First-principles data

With r2SCAN meta-GGA, we obtain for YPd4Cu in I4/mmm a total magnetic moment per atom of 0.00 μB per atom.
Calculations on NiAu7 in Fm-3m with r2SCAN meta-GGA yield a total magnetic moment per atom of 0.00 μB per atom.
Calculations on Fe12CN2 in C2/c with r2SCAN meta-GGA yield a total magnetic moment per atom of 2.04 μB per atom.
Calculations on Y5Ni2Sn in I4/mcm with r2SCAN meta-GGA yield a total magnetic moment per atom of 0.04 μB per atom.
With r2SCAN meta-GGA, we obtain for BaSc8Zr31 in P-6m2 a total magnetic moment per atom of 0.00 μB per atom.
Calculations on Ba16PtW7O40 in Cm with HSE06 hybrid DFT (remark: the magnetic order is undecided) yield a total magnetic moment per atom of 0.03 μB per atom.
Calculations on ScOI in P6cc with HSE06 hybrid DFT yield a total magnetic moment per atom of 0.00 μB per atom.
With r2SCAN meta-GGA, we obtain for A15 trimolybdenum silicide a total magnetic moment per atom of 0.00 μB per atom.
With r2SCAN+rVV10, we obtain for alpha-tetraphosphorus tetrasulfide a total magnetic moment per atom of 0.00 μB per atom.
With r2SCAN+rVV10, we obtain for LiAlSiTeSe3 in P1 a total magnetic moment per atom of 0.00 μB per atom.
With r2SCAN meta-GGA, we obtain for LiMg4Be6AlH24 in Cm a total magnetic moment per atom of 0.00 μB per atom.
With r2SCAN meta-GGA, we obtain for CaBiO(CO3)F in Pca2_1 a total magnetic moment per atom of 0.00 μB per atom.
Calculations on Cu23O12 in P222 with r2SCAN meta-GGA (remark: the magnetic order is undecided) yield a total magnetic moment per atom of 0.03 μB per atom.
With r2SCAN+rVV10, we obtain for MgZn3TeS3 in P3m1 a total magnetic moment per atom of 0.00 μB per atom.
With r2SCAN meta-GGA, we obtain for BiGaO3 in R3c a total magnetic moment per atom of 0.00 μB per atom.
Calculations on LiHf4Zn2Al17 in Cmmm with r2SCAN meta-GGA yield a total magnetic moment per atom of 0.00 μB per atom.
Calculations on Sr2CrWO6 in I4/mmm with r2SCAN+U yield a total magnetic moment per atom of 0.00 μB per atom.
Calculations on Mg2SbBr4 in R-3m with vdW-DF3-opt2 yield a total magnetic moment per atom of 0.00 μB per atom.
Calculations on Y5Ge4 in R3 with r2SCAN meta-GGA yield a total magnetic moment per atom of 0.00 μB per atom.
Calculations on NaZn13-type LaCu13 with r2SCAN meta-GGA yield a total magnetic moment per atom of 0.00 μB per atom.
Calculations on Ti16Ru15Te in Fm-3m with r2SCAN meta-GGA yield a total magnetic moment per atom of 0.00 μB per atom.
Calculations on Be2TeSe in I-42d with r2SCAN+rVV10 yield a total magnetic moment per atom of 0.00 μB per atom.
With r2SCAN meta-GGA, we obtain for KB6 in Pm-3m a total magnetic moment per atom of 0.00 μB per atom.
Calculations on Cs2NaTaTe4 in P4_2/nnm with r2SCAN+rVV10 yield a total magnetic moment per atom of 0.00 μB per atom.
With r2SCAN+rVV10, we obtain for Pb8Te in I4/mmm a total magnetic moment per atom of 0.00 μB per atom.
With r2SCAN meta-GGA, we obtain for Zn2GeS4 in I-42m a total magnetic moment per atom of 0.00 μB per atom.
With r2SCAN meta-GGA, we obtain for NiCu2Be2 in P4/mmm (remark: the magnetic order is undecided) a total magnetic moment per atom of 0.00 μB per atom.
Calculations on Ta3Ge2C2 in R-3m with r2SCAN meta-GGA yield a total magnetic moment per atom of 0.00 μB per atom.
With r2SCAN meta-GGA, we obtain for Mn5Sc3Ti4O16 in P2 a total magnetic moment per atom of 0.43 μB per atom.
With r2SCAN meta-GGA, we obtain for ScZr5N8 in C2/m a total magnetic moment per atom of 0.00 μB per atom.
Calculations on K3NbTeS3 in P1 with r2SCAN+rVV10 yield a total magnetic moment per atom of 0.00 μB per atom.
With r2SCAN meta-GGA, we obtain for SrIr4PbGe2Si2 in P4/mmm a total magnetic moment per atom of 0.00 μB per atom.